Tl2HgGeSe4 (I-42m) | r2SCAN+rVV10 | lowest optical vibration 27 cm⁻¹ | highest vibration at Γ, with the longitudinal shift 281 cm⁻¹ | frequency of Tl in step with its own copies 46 cm⁻¹